DFT results

PBE0-D3(BJ)//ωB97X-D3(BJ) predicts that dissociative electron ionisation of isolated BCl3(OH2) (products: BCl3, H2O⁺, 2 e⁻) (remark: not checked against measurements) has a minimum energy thermochemically required for the reaction at 0 K of 12.63 eV.
scalar-relativistic r2SCAN gives a pair of neutral K and Zn atoms in vacuum (lowest electronic state found) a highest occupied molecular orbital energy at a separation of 3 Å of -2.50 eV and a highest occupied molecular orbital energy at a separation of 3.25 Å of -2.54 eV.
LAK on r2SCAN geometries gives an O atom (bonded to 3 In and 1 Zn; 2.88 Å from the defect) at an O vacancy holding one H (charge -1; as H on metal; the missing O was bonded to 3 In and 1 Ga; nearest metals Ga at 2.0 Å, In at 2.2 Å, In at 2.3 Å, In at 2.7 Å and In at 3.0 Å) in reduced-density amorphous InGaZnO4 (ρ = 5.53 g cm⁻³) (remark: such values missed their lab check; a learned potential made the glass; metals trap two of the electrons, and in HSE06 such forms are almost never as stable as charge +1) a ¹⁷O NMR quadrupolar coupling parameter C_Q of 1.33 MHz.
RPBE//rev-vdW-DF2 gives CO adlayer on the Mo(321) surface (1.11 nm² cell) (remark: the surface itself rearranges; at best metastable in rev-vdW-DF2; a forced packing, past saturation; may be far too high, as forms that rebuild the surface were set aside) a mean energy of adsorption per adsorbed species at 19.8 nm⁻² (more negative = stronger binding, zero = unbound) of -0.33 eV.
HSE06 ΔSCF on r2SCAN+rVV10 geometries predicts that an O atom (bonded to Mo) of intact adsorbed MoO2Cl2 on F-terminated monoclinic HfO2(001) (7.6 bridging F/nm²) (coverage 0.95 per nm²) (remark: not checked against measurements; one of several forms of this termination; the surface is metastable, as it has a lower form; partly dissociated, with a bond stretched by over 18%) has an O 1s binding energy minus that of O bonded to Mo in gaseous MoO2Cl2 of -0.91 eV.
PBEsol ΔSCF on r2SCAN+rVV10 geometries predicts that a Hf atom (in C6H15HfN2; bonded to 2 N and C, and to 2 O of the surface) of the adsorbed product of the step O-Hf(NEtMe)3* → O-Hf(NEtMe)(NMeCHMe)* + HNEtMe (earlier: Hf(NEtMe)4 binds at O-H and loses NEtMe as HNEtMe) on hydroxylated α-cristobalite SiO2(101) (single silanols, 4.9 OH/nm²) (coverage 0.61 per nm²) (remark: not checked against measurements; the product may have lower forms; less sure for a transition metal in a compound) has a Hf 4f7/2 XPS chemical shift vs. Hf bonded to 4 N in TEMAHf vapor of 0.76 eV.
HSE06 ΔSCF on r2SCAN geometries gives a silver-on-silicon substitution (Ag(Si)) in beta-silicon nitride (No. 176) (charge -3, atom: Si with 4 N at 1.62 to 1.77 Å, 3.0 Å from the defect) (remark: such values missed their lab check; the frozen core may make Si's shifts 10 to 20% too large) a Si 2p core-level shift relative to the perfect crystal of -2.14 eV.
scalar-relativistic ωB97M-V predicts that a pair of neutral Zn and La atoms in vacuum (lowest electronic state found, head-on collision, by centre-of-mass energy) (remark: not checked against measurements) has a classical turning point at 1000 eV of 0.650 angstrom and a classical turning point at 3000 eV of 0.4632 angstrom.
RPBE//rev-vdW-DF2 gives O2 adsorbed on (0001)-oriented ruthenium after prior adsorption of 1.3 C₅H₅ groups per nm² (1.59 nm² cell) (remark: the same calculation in rev-vdW-DF2 missed its lab check on clean surfaces; an adsorbed state may be short-lived; it may split as it lands) an energy of adsorption (negative = exothermic) of -1.57 eV.
B2GP-PLYP-D3(BJ)//ωB97X-D3(BJ) predicts that the gas-phase dissociative ionization e⁻ + Me2NNH2 → CH3N(CH2)NH2 + H⁺ + 2 e⁻ (parent molecule: 1,1-dimethylhydrazine) (remark: this method's mean absolute error is over its lab check's limit) has a minimum energy thermochemically required for the reaction at 0 K of 17.42 eV.
DFT-r2SCAN predicts that a Zn atom (bonded to 4 O at 1.97 to 2.06 Å) in amorphous mixed oxide of indium, gallium and zinc in the atomic proportions 1:1:4 (defect-free, quenched sample 2) (remark: such values missed their lab check; a learned potential made the glass) has a zinc-67 quadrupolar coupling C_Q of -18.0 MHz and an electric field gradient asymmetry parameter of 0.83.
ωB97M-V/SMD//B3LYP-D4 predicts that the first transition state in the aqueous oxidation of the Si-H bond of Si(AsH2)(SiH3)(OH)-H (a cluster model of silicon with arsenic) by HO2⁻ (3 further explicit waters, etchant at 1 mol/L, multistep oxidation; at this point: Si-O forms) has a Wiberg bond order (WBO) of the silicon–hydrogen bond to the leaving group of 0.84, a net atomic charge of the silicon centre from intrinsic atomic orbitals of 0.82 e, a partial charge on the leaving hydrogen from intrinsic atomic orbital analysis of -0.23 e and a WBI of the forming Si–O bond of 0.18.
ωB97M(2)//PBE0-D3(BJ) predicts that the gas-phase reaction ReF6 + H2O → ReF5(OH) + HF (remark: not checked against measurements; spin-orbit coupling is treated only roughly; the barrier from the reactants' complex may be much higher) has a one-step activation enthalpy at 298 K relative to the separated reactants of 66.9 kJ/mol.
DFT-r2SCAN gives interstitial W in wurtzite GaN (P63mc) (net spin 0 μB at charge +4 and 1 μB at charge +3, in a metastable form at charge +4) a ΔQ (+4/+3) of 2.70 amu^½ Å and a largest atom displacement on changing charge state, +4/+3 of 0.15 angstrom.
DFT-r2SCAN predicts that a vacancy on the oxygen sublattice (V(O)) in zincite (zinc oxide) (charge +2) (remark: such values missed their lab check, which had only other elements) has a mean initial-state Zn 2p binding energy shift of 3 atoms at 2.4 Å from the defect centre, relative to the pristine crystal of 1.92 eV, an initial-state chemical shift of the zinc 2p binding energy for one atom 2.5 Å from the centre of the defect, referenced to the perfect lattice of 1.69 eV and an initial-state chemical shift of the zinc 2p binding energy for one atom 3.2 Å from the centre of the defect, referenced to the perfect lattice of 0.80 eV.
PBEsol ΔSCF on r2SCAN geometries predicts that a germanium-on-aluminum substitution (Ge(Al)) in α-alumina (No. 167) (charge +1, atom: Al with 6 O at 1.83 to 2.01 Å, 2.7 Å from the defect) (remark: such values missed their lab check, which had only other elements) has an Al 2p core-level shift relative to the perfect crystal of 0.53 eV.
DFT-r2SCAN predicts that B at the coherent interface of Rh(111) with Ru(0001) (one solute atom per 0.75 nm², matched at 1:1 surface cells, rotated by 0°, Ru strained by -0.6% and -0.6%) (remark: not checked against measurements; an idealized interface, with no sites tried inside the Ru; the host has moments that may be an artifact; the conductor would break within itself first) has a bulk-to-free-surface segregation energy of an interstitial solute in rhodium, onto the Rh fracture surface (negative ⇒ segregation favoured) of -0.33 eV.
HSE06 on r2SCAN geometries gives Sb substituting for Al at the I1 intrinsic stacking fault on (0001) in aluminum nitride (No. 186) (charge 0) (remark: not checked against measurements; a lower structure may be missing) an E_seg at the site nearest the fault plane, negative for binding of -0.307 eV.
ωB97M-V//r2SCAN+rVV10 gives the reaction Ru(tmm)(CO)3 → Ru(tmm)(CO)2* + CO (Ru(tmm)(CO)3 = tricarbonyl(trimethylenemethane)ruthenium) at a full inhibitor layer of aniline (bound by aniline + OH* → C6H6N* + H2O; 2.3 per nm²) on m-ZrO2(-111) hydroxylated with 4.5 bridging OH nm⁻² (1.33 nm² cell) (remark: not checked against measurements; other bonds change too) an overall energy change of reaction from isolated reactants to isolated products of 0.21 eV.
r2SCAN ΔSCF on r2SCAN+rVV10 geometries gives an N atom (in C2H6N; bonded to 2 C, and to 2 La of the surface) of the adsorbed product of the step Hf(NMe2)4 → Hf(NMe2)3* + NMe2* on bare hexagonal La2O3(0001) surface (coverage 0.83 per nm²) (remark: not checked against measurements; the product may have lower forms; a little less sure, as it converged slowly) a ΔEB(N 1s) vs. N bonded to 2 C and 1 Hf in Hf(NMe2)4(g) of -1.07 eV and a N 1s binding-energy shift due to final-state effects, relative to nitrogen bonded to 2 C and Hf in gaseous tetrakis(dimethylamido)hafnium of -1.08 eV.
DFT-HSE06 gives a magnesium-on-lead substitution (Mg(Pb)) in tetragonal lead titanate a sole stable charge state of 0.00 e.
HSE06 + Boltzmann transport with a constant relaxation time gives LaIrIn2 (Cmcm) (r2SCAN structure, axes a < c < b) (remark: the same calculation in r2SCAN missed its lab check on Hall coefficients for a constant mean free path; the mean Hall coefficient's sign depends on the scattering that is assumed) an ordinary Hall coefficient R0 at 295 K in a weak field parallel to a (negative for electron-like carriers) of -2.42 ×10⁻¹⁰ m³/C, an ordinary Hall effect (OHE) coefficient in a weak b-axis magnetic field at 295 K (negative for electrons) of 4.05 ×10⁻¹⁰ m³/C, a RH (ordinary, B → 0, B ∥ c, T = 295 K, negative if electron-like) of 0.602 ×10⁻¹⁰ m³/C and a direction-averaged ordinary low-field Hall coefficient RH at 295 K (negative for electrons) of 0.744 ×10⁻¹⁰ m³/C.
DFT-r2SCAN predicts that a fluorine-on-phosphorus substitution (F(P)) in cubic aluminum phosphide (neutral, F relaxed off the site, like an interstitial beside a vacancy) has a F–Al distance for the 2 nearest Al atoms among the neighbors of F and of its initial site of 1.86 angstrom, a F–Al stretching force constant for the 2 nearest Al atoms among the neighbors of F and of its initial site of 4.5 eV/Å², a F···Al contact distance for the 3rd to 4th closest of the Al atoms adjacent to F or to its site before relaxation of 3.11 angstrom and a k_stretch(F–Al) for the 3rd–4th closest Al to F among those adjacent to it or to its initial site of 0.3 eV/Å².
rev-vdW-DF2 predicts that CH2CHCCHCHCHC(ads) → CHCHCCHCHCHC(ads) + H(ads) on the Rh(111) surface (remark: not checked against measurements) has an energy change of the surface reaction, each species adsorbed on its own of -0.12 eV.
DFT-r2SCAN predicts that the cobalt interstitial (Co(i)) in silicon-I (in its lowest form at each charge) has an isotropic elastic dipole in charge state +1 with the Fermi level at the VBM (positive for lattice expansion) of 1.7 eV.
rev-vdW-DF2 gives SiBr2I2(a) → SiBrI2(a) + Br(a) on the Si-terminated (10-12) face of NbSi2 (remark: this method missed its lab check; further bonds break past the saddle) an activation energy from the adsorbed reactant of 0.07 eV and an apparent activation barrier, referenced to the gas-phase reactant of -0.71 eV.
r2SCAN + spin-orbit coupling predicts that PtAg3 (No. 221) (r2SCAN structure) has a ρ₀λ product (constant mean free path approximation) of 11.2 ×10⁻¹⁶ Ω m².
r2SCAN+rVV10 gives GaMe3 adsorbed on 4H-SiC(0001), with one OH on each top Si atom (coverage 1.02 per nm², intact) (remark: not checked against measurements; an idealized termination) an adsorption energy, defined as E(adsorbate/surface) − E(surface) − E(free adsorbate) of -0.58 eV.
scalar-relativistic CCSD(T) gives a pair of neutral C and Nb atoms in vacuum (lowest electronic state found, relative to the separate atoms) (remark: not checked against measurements) a potential energy of interaction with the atoms 0.4 Å apart of 993.6 eV, a potential energy of interaction with the atoms 0.45 Å apart of 718.8 eV, a potential energy of interaction with the atoms 0.5 Å apart of 533.5 eV, a potential energy of interaction with the atoms 0.6 Å apart of 309.0 eV, a potential energy of interaction with the atoms 0.7 Å apart of 181.8 eV and a potential energy of interaction with the atoms 0.8 Å apart of 105.9 eV.
HSE06 on r2SCAN geometries gives an In atom (bonded to 6 O; 2.75 Å from the defect) at interstitial H (charge +1; as a hydroxyl; nearest metals Zn at 2.2 Å, Zn at 2.6 Å, In at 2.6 Å, In at 2.7 Å and In at 2.8 Å) in amorphous In-Ga-Zn oxide (In:Ga:Zn = 4:2:3) (remark: such values missed their lab check, which had only other elements; a learned potential made the glass) a ¹¹⁵In C_Q of -195 MHz.
PBEsol on r2SCAN geometries predicts that interstitial Mo in Si-rich a-SiN:H (13 at.% H) (mean over cells' lowest sites) (remark: not checked against measurements; the glass is a bond-switching model; charge or spin leaves the guest in some cells; an electronic state is unsure; inside a band) has a (+3/+2) defect level above the top of the valence band of -0.71 eV.